According to r2SCAN shifted to the HSE06 gap, Rb2LuSi4O10F (P21/m) has a refractive index at long wavelengths of 1.55, an electronic permittivity of 2.40, a refractive index at 589 nm of 1.56, a birefringence at long wavelengths of 0.020, a birefringence at 589 nm of 0.021 and a Abbe number of 79. According to r2SCAN meta-GGA, ScZr3Ni8 (R3m) has a nearest neighbours (Ni–Ni) of 2.42 Å, a nearest neighbours (Zr–Ni) of 2.79 Å and a nearest neighbours (Sc–Ni) of 2.81 Å.